First-principles data

Task: estimate the r2SCAN with semicore states result for an In atom (bonded to 5 O at 2.05 to 2.20 Å) (the higher in coupling of 2 such) in low-density amorphous structure of InGaZnO4 at 5.24 grams per cubic centimetre (sample 1, generated by quenching, no defect introduced) (remark: such values missed their lab check, which had only other elements; a learned potential made the glass).
Answer: quadrupole coupling C_Q of ¹¹⁵In 194 MHz

Task: estimate the ωB97M-V/SMD//B3LYP-D4 result for the aqueous cleavage of the Si-Si bond of SiH(GeH3)2-SiH3 (a cluster model of SiGe) by water (3 further explicit waters, in pure water, direct path with no adduct) (remark: this method missed its lab check; in ωB97M-V/SMD it lies below a neighboring minimum, so is no barrier from that side).
Answer: Gibbs energy of the second transition state relative to the separated reactants (3 H transfers, 25 °C) 127.8 kJ/mol

Q: What does r2SCAN+rVV10//rev-vdW-DF2 give for the reaction Ru(CO)4(g) + 3 [AlH(CH3)2]2(g) → RuAl6(s) + 4 CO(g) + 3 H2(g) + 12 CH3(g) (remark: this method missed its lab check, putting depositions too far uphill)?
A: The electronic reaction energy is 21.31 eV, the reaction free energy with each gas at 1 bar (200 °C) is 10.35 eV, the reaction free energy with each gas at 1 bar (300 °C) is 8.37 eV and the reaction free energy with each gas at 1 bar (400 °C) is 6.40 eV.

Task: estimate the r2SCAN+rVV10 result for a loss peak (mostly the scissor of NH2 bonded to Al) in the infrared difference spectrum (after less before, reacting groups only, field normal to the surface, 20 cm-1 line width) of the step N-H* + HfCl4 → N-HfCl3* + HCl on AlN(10-10) with all Al on-top sites singly occupied by NH2 and all N on-top sites by H (A_cell = 0.9 nm²) (remark: noisy force constants; the product may have lower forms).
Answer: harmonic wavenumber 1557 cm-1

Task: estimate the harmonic transition-state theory on optB88-vdW//rev-vdW-DF2 result for the decomposition of surface-bound Si2H6 to surface-bound SiH3SiH2 and H on Ru(0001) with 11.8 coadsorbed Si atoms per nm² (lateral cell area: 1.02 nm²) (remark: the same calculation in rev-vdW-DF2 missed its lab check on clean surfaces' barriers; the surface itself rearranges; the layer rearranges into a lower form than its reference; the layer has a lower arrangement that the search missed).
Answer: log10 of the backward rate constant in s⁻¹ (300 °C, per site at unit coverages) -1.7

Task: estimate the HSE06 ΔSCF result for a Hf atom (bonded to 5 O at 1.96 to 2.31 Å and 1 Hf at 3.63 Å; 2.1 Å from the defect's centre; 0.9 Å into the amorphous HfO2 from the interface) at an O vacancy (charge 0; 2.7 Å into the amorphous HfO2 from the interface) in a stack of all-amorphous HfO2-on-SiO2 stack (remark: atoms' shifts narrowly missed their lab check; one small model of the interface; the frozen core made Hf's shifts 21% too large in test molecules).
Answer: core-level Hf 4f binding-energy shift (relative to the same atom without the defect) -0.83 eV

Task: estimate the r²SCAN result for the polar o-phase of HfO2 (Pca2₁) (coherent with the (001) plane of the polar phase at 0% biaxial strain, in its own most stable orientation) (remark: not checked against measurements).
Answer: shortest edge of the pseudocubic cell 5.030 Å, middle edge of the pseudocubic cell 5.059 Å and longest edge of the pseudocubic cell 5.247 Å

Q: What does DD-RSH-CAM give for Ti at an interstitial site in 2H-tungsten(IV) selenide (remark: a lower state may be missing; a less sure level; less sure for a partly filled d or f shell; a charge may not be stable; this method missed its lab check)?
A: The transition level above valence band (+2/+1) is 1.25 eV and the transition level below conduction band (+2/+1) is 0.26 eV.

Task: estimate the ωB97M-V//ωB97X-D3(BJ) result for the gas-phase ion-pair formation e⁻ + AlCl(SMe) → AlCl⁺ + SMe⁻ + e⁻ (remark: not checked against measurements).
Answer: thermochemical threshold energy at 0 K 9.09 eV

Q: What does r²SCAN give for an O atom (bonded to 1 In and 3 Zn; 4.00 Å from the defect) at interstitial H (charge -1; as a hydroxyl; nearest metals Zn at 2.6 Å, In at 2.6 Å, In at 2.7 Å, Ga at 3.0 Å and Ga at 3.1 Å) in a-InGaZnO (In:Ga:Zn = 1:3:2) (remark: not checked against measurements; a learned potential made the glass; metals trap two of the electrons, and in HSE06 such forms are almost never as stable as charge +1; without the cell's charged background, about 0.2 eV higher per unit of positive charge; with the core hole its sign may differ)?
A: The initial-state O 1s binding-energy shift (relative to its element's mean in the defect-free film) is 0.03 eV and the initial-state O 1s binding-energy shift (relative to the same atom without the defect) is -0.15 eV.

Q: What does TASK give for an O vacancy with added F near the interface of orthorhombic Hf0.5Zr0.5O2(100) on amorphous SiO2 (orthorhombic Hf0.5Zr0.5O2 side, distance to interface 1 = 0.3 Å) (remark: one site in one model; a metastable level in HSE06; the same calculation in HSE06 missed its lab check)?
A: The transition level above valence band of orthorhombic Hf0.5Zr0.5O2 (0/-1) is 5.15 eV.

Q: What does rev-vdW-DF2 give for SiH2CH3/Mo5Si3(110) (Si-terminated)?
A: The net Bader charge on the adsorbate is -0.16 e, the work function change on adsorption (one adsorbate per 1.01 nm²) is -0.24 eV and the highest harmonic wavenumber of the adsorbate is 3015 cm-1.

Q: What does HSE06 give for O vacancy with added N near the amorphous HfO2/amorphous In3GaZn2O8 interface (2.9 Å into the a-In3GaZn2O8 from interface 1) (remark: one site in one model)?
A: The net spin moment (charge state -1) is 0.00 μB, the length of the N atom's shortest bond, to Ga (charge state -1) is 1.925 Å and the intrinsic atomic orbital (IAO) charge of the N atom (charge state -1) is -0.94 e.

Q: What does PBEsol ΔSCF on r2SCAN+rVV10 geometries give for an O atom (in C2H6AlO3; bonded to O and C; accepting an H bond from O) of the adsorbed product of the step O-AlMe2* + O3 → O-AlMe(CH2-OOOH)* (earlier: AlMe3 monomer binds at O-H and loses Me as CH4) on silanol-terminated SiO2 (α-cristobalite, (101) face) with 4.9 single ≡Si–OH sites per nm² (θ = 0.61 nm⁻²) (remark: not checked against measurements; the product may have lower forms)?
A: The core-level O 1s binding-energy shift (relative to O bonded to O in gaseous O3) is -2.54 eV.

Q: What does LDA give for Er-doped wurtzite AlN with Er on 4.17% of cation sites (stress-free, Al46Er2N48 SQS supercell, one configuration) (remark: the same calculation in r2SCAN+rVV10 missed its lab check)?
A: The optical permittivity perpendicular to c is 4.60 and the optical permittivity along c is 4.81.

Task: estimate the r2SCAN+rVV10 result for non-polar orthorhombic (Pbcn) HfO2 with Ce on 6.25% of the cation sites, with the dopants filling adjacent cation planes in turn, normal to the polar phase's b axis (supercell of Hf30Ce2O64, σ_ij = 0 for all components).
Answer: effective coordination number of Ce 5.8, mean bond length of Ce 2.233 Å, effective coordination number of Hf 5.8, mean bond length of Hf 2.083 Å, effective coordination number of O 2.9 and mean bond length of O 2.089 Å

Q: What does DD-RSH-CAM give for substitutional Ta on the Y site in bixbyite yttrium sesquioxide (24d site, 6-fold O coordination, mean distance 2.28 Å) (remark: spin-orbit coupling matters here, and is left out; less sure for a partly filled d or f shell; a charge may not be stable; the carriers may be the host's own; the host's gap may be too wide)?
A: The transition level above valence band (-1/-2) is 6.84 eV and the transition level below conduction band (-1/-2) is 0.24 eV.

Task: estimate the scalar-relativistic Hartree-Fock result for an isolated pair of neutral Br and Ag atoms (lowest electronic state found, relative to the separate atoms) (remark: not checked against measurements).
Answer: interaction energy (0.3 Å apart) 9978.2 eV, interaction energy (0.35 Å apart) 6729.0 eV, interaction energy (0.4 Å apart) 4773.4 eV, interaction energy (0.45 Å apart) 3374.0 eV, interaction energy (0.5 Å apart) 2411.0 eV and interaction energy (0.6 Å apart) 1338.4 eV

Q: What does optB88-vdW//rev-vdW-DF2 give for the reaction TiCp(NH)Cl3* → TiCpCl3* + NH* on N/Ti-terminated TiN(100) (remark: the same calculation in rev-vdW-DF2 missed its lab check)?
A: The activation barrier from the adsorbed reactant is 2.23 eV.

Q: What does rev-vdW-DF2 give for the reaction CH4* → CH3* + H* on Ir(111) (remark: this method missed its lab check)?
A: The activation barrier from the adsorbed reactant is 0.58 eV and the energy of the transition state relative to the gas-phase reactant is 0.45 eV.

Task: estimate the r2SCAN with a full core hole result for an O atom (neighbours In at 2.10 Å (which has 5 O), In at 2.12 Å (6 O), In at 2.12 Å (5 O); 2.23 Å from the defect) at an O vacancy (charge +2; the missing O was bonded to 3 In; nearest metals In at 2.2 Å, In at 2.2 Å, In at 2.7 Å, In at 3.4 Å and In at 3.6 Å) in a-InGaZnO (In:Ga:Zn = 3:1:1) (convolved with a 1 eV broadening function, energies calibrated on the observed peak of ZnO) (remark: such values missed their lab check; a learned potential made the glass; includes a lasting rearrangement of the glass).
Answer: onset of the O K-edge absorption (where the cross-section reaches 0.25 Mb) 531.46 eV, centroid of the O K-edge absorption (over 528 to 548 eV) 538.06 eV, peak energy of the O K-edge absorption (1st of 3 peaks) 532.9 eV, peak energy of the O K-edge absorption (2nd of 3 peaks) 536.2 eV and peak energy of the O K-edge absorption (3rd of 3 peaks) 539.7 eV

Task: estimate the r2SCAN on r2SCAN+rVV10 geometries result for the reaction Si-CH3 + HBr → Si-Br + CH4 of one molecule with one Si-CH3 bond in OSG (SiCOH) with two methyl groups per three Si atoms (modeled as Si27C18O45H54) (attack at the Si of one SiO3C1 unit, 1.84 Å bond taken as typical, leaving C attached to 3 H and 1 Si at 110°, 112° and 112° to this bond) (remark: barely checked against measurements; the glass is a bond-switching model; probably about 0.2 eV too low, to judge by coupled cluster on molecules).
Answer: transition-state energy (relative to the free gas and the empty glass) 1.68 eV and activation barrier (from the molecule's lowest state beside the bond) 1.80 eV

Task: estimate the harmonic transition-state theory on RPBE//rev-vdW-DF2 result for the reaction SiCl2F2* → SiClF2* + Cl* on Si-terminated C49-TiSi2(021) (axes a < c < b) (remark: the saddle is mainly another motion than the bond's breaking; the reactant is unbound in this method, so this means little).
Answer: log10 of the forward rate constant in s⁻¹ (200 °C) 3.2, log10 of the forward rate constant in s⁻¹ (300 °C) 4.7 and log10 of the forward rate constant in s⁻¹ (400 °C) 5.8

Task: estimate the ωB97M-V//ωB97X-D3(BJ) result for the reaction OCH3⁺(g, rearranged) → CH3(g) + O⁺(g) (parent molecule: methoxy radical) (remark: not checked against measurements; unsure, as CCSD(T) disagrees).
Answer: dissociation energy at 0 K 10.55 eV

Q: What does PBEsol + Landauer transport give for interstitial carbon in the asymmetric (2 -3 5)/(-1 0 -1) boundary with 104° misorientation in MnP-structured NiSi (number 133 of 147 candidate sites, most stable first, ranked by a machine-learned force field, solute areal density 0.79 nm⁻²) (remark: the same calculation in r2SCAN missed its lab check on pure metals' clean boundaries; may depend on the cell's size; may not be converged)?
A: The specific resistance added to the clean boundary's is 0.24 fΩ m², the specific resistance is 2.09 fΩ m², the mean electron reflection probability (incident from the (2 -3 5) grain) is 54.2 %, the mean electron reflection probability (incident from the (-1 0 -1) grain) is 57.7 % and the Landauer conductance per area is 0.2673 ×10¹⁵ S/m².

Q: What does HSE06 + Boltzmann transport with a constant mean free path give for orthorhombic perovskite SrNbO3 (r²SCAN geometry, a < c < b setting) (remark: the same calculation in r2SCAN missed its lab check)?
A: The apparent carrier density from the size of the mean Hall coefficient at 295 K is 2.03 ×10²² cm⁻³ and the Hall mobility at 295 K per nm of mean free path is 2.07 cm²/(V s).

Task: estimate the PBE0-D3(BJ)//ωB97X-D3(BJ) result for the gas-phase dissociation ScH(OMe)2 → ScH(OMe) + OCH3 (remark: not checked against measurements).
Answer: bond dissociation energy at 0 K 4.84 eV

Q: What does PBEsol on r2SCAN geometries give for an Sn atom dissolved interstitially in amorphous Al2O3 (charge state 0, averaged over the lowest-energy site in each cell) (remark: not checked against measurements; a learned potential made the glass)?
A: The solution energy (against bulk Sn) is 2.83 eV and the solution energy (against a free Sn atom) is -0.74 eV.

Q: What does RPBE ΔSCF on r2SCAN+rVV10 geometries give for a C atom (bonded to 2 Ru and 2 Al of the surface) of reacted CF (split into C (on Al and Ru) and F (on Al and Ru)) on clean RuAl(110) (θ = 1.00 nm⁻²) (remark: not checked against measurements; other products may be lower)?
A: The core-level C 1s binding-energy shift (relative to C bonded to 4 H in gaseous CH4, after adding the adsorbate-free surface's work function) is -2.92 eV.

Q: What does HISS give for oxygen vacancy (V_O) close to the interface between amorphous HfO2 and amorphous In2O3 (0.3 Å into the amorphous In2O3 from interface 2, total charge +1, reaction: H in the O vacancy → the vacancy + H on a nearby anion) (remark: one path at one site in one model; the products have a lower arrangement; not checked against measurements)?
A: The reverse barrier is 0.93 eV and the reaction energy (final less initial state) is 0.86 eV.

Task: estimate the HSE06 on r2SCAN+rVV10 geometries result for Mg-substituted polar orthorhombic Hf0.5Zr0.5O2 with Mg on 3.12% of cation sites and 1.56% of the O sites vacant to compensate it (unstressed, one Zr16Hf15MgO63 SQS, uniform polarization inversion, polar → tetragonal → reversed polar).
Answer: calculated band gap (at the transition state) 5.60 eV

Q: What does RPBE//rev-vdW-DF2 give for an adlayer of atomic Cl on Hf/N-terminated HfN(100) (1.03 nm² cell) (remark: not checked against measurements; the program warned about an electronic state)?
A: The mean formation energy per adsorbate (1.0 per nm², against Cl2(g)) is -3.17 eV, the mean formation energy per adsorbate (1.9 per nm², against Cl2(g)) is -3.11 eV, the mean formation energy per adsorbate (3.9 per nm², against Cl2(g)) is -2.98 eV, the mean formation energy per adsorbate (4.9 per nm², against Cl2(g)) is -2.94 eV, the mean formation energy per adsorbate (6.8 per nm², against Cl2(g)) is -2.67 eV and the mean formation energy per adsorbate (7.8 per nm², against Cl2(g)) is -2.63 eV.